Calculated properties

BaSc8As2Se8 (P2/m) was studied in r²SCAN, where its shear modulus of elasticity equals 39 GPa and its elastic modulus (E) equals 97 GPa. Within r²SCAN, vanadium diantimonide (VSb$_{2}$) (I4/mcm, tetragonal) is found to have a shear modulus of elasticity of 36 GPa and an elastic modulus (E) of 91 GPa. Zn$_{2}$ScTi$_{2}$NbO$_{10}$ (Pbcm, orthorhombic) was studied in r²SCAN, where its shear modulus of elasticity equals 62 GPa and its elastic modulus (E) equals 167 GPa. CsHgBr$_{2}$Cl (P4/mmm, tetragonal) was studied in r2SCAN+rVV10, where its shear modulus of elasticity equals 13 GPa and its elastic modulus (E) equals 34 GPa.